Simulation summary

Crystal	Method	log10 of the free hole concentration p in cm⁻³	Acceptor level above the valence band maximum [eV]	log10 of the compensating charge concentration in cm⁻³	Supersaturation in energy terms [eV]
GaSb incorporating 10% GaAs and 10^19.85 zinc atoms per cm³, grown at 500 °C with anion share 0.7 under a hydrogen pressure of 10^−1 bar and subsequently heat-treated at 400 °C	VASP (PBEsol with hybrid band edges)	19.85	0.0118	15.48	-0.137
ZnTe incorporating 10% CdTe and 10^20 phosphorus atoms per cm³, grown at 650 °C with anion share 0 under a hydrogen pressure of 10^−1 bar and subsequently heat-treated at 400 °C	VASP (PBEsol)	20.00	0.0452	15.22	0.0415